Computed values

RbCrSe₂ (rubidium chromium selenide) (space group R3m)
functional: HSE06
K_0: 47 GPa

MnIn (space group P4/mmm)
functional: PBEsol
K_0: 97 GPa

BeHg₅Te₆ (beryllium mercury telluride) (space group Cm)
functional: SevenNet-l3i5+D3(BJ) (machine-learned potential)
K_0: 42 GPa

Ti₄Au₄Al₃Tl intermetallic (space group P4̄3m)
functional: HSE06
K_0: 129 GPa

Ta₂RuNiSi₂ (tantalum ruthenium nickel silicide) (space group R3m)
functional: PBEsol
K_0: 204 GPa

Rb₈Na₄Bi₃As (rubidium sodium bismuth arsenide) (space group Imm2)
functional: PBEsol
K_0: 13 GPa

Rb2Li4Ac2Bi3Sb (space group Cm)
functional: PBEsol
K_0: 23 GPa

LaAuAgGe₂ (lanthanum gold silver germanide) (space group I4̄m2)
functional: PBEsol
K_0: 100 GPa

TaTi2WMo2 (space group P4/mmm)
functional: r2SCAN
K_0: 204 GPa

Y5BiSc2O12 (space group P1)
functional: SevenNet-0 (machine-learned potential)
K_0: 139 GPa

Ga3BP4 (space group Pmm2)
functional: PET-OMAD-S (machine-learned potential)
K_0: 93 GPa

VNbO₄ (vanadium niobium oxide) (space group Pbcn)
functional: PET-OMat-S (machine-learned potential)
K_0: 208 GPa